Compound & System & Functional & Remark & Lower bound on log10(r$_{uptake}$ on W(110) / r$_{uptake}$ on Si$_3$N$_4$) at 550 °C & Upper bound for the uptake rate on W(110) relative to that on Si$_3$N$_4$, as log10, at 550 °C \\
\hline
bare W(110) surface versus an amorphous Si$_3$N$_4$ surface with 4.3 NH$_2$ per nm² and 4.3 NH per nm² & initial uptake of MoCl5 after the inhibitor trimethoxy(phenyl)silane (100 Pa; a layer with a one-molecule gap in each cell wherever it stays), precursor at 10 Pa & transition-state theory on rev-vdW-DF2//r2SCAN+rVV10 (no better than guessing on published processes) & this method missed its lab check on sticking probabilities; first steps on ideal surfaces, not a film's selectivity; one patch of a glass that a learned potential made; the limits are for a further step that takes 1 s or no time; the slab has a lower form; this approach missed its lab check on selectivity; uptake on Si3N4 may be too high; uptake on W(110) may be too high & 0.4 & 1.4 \\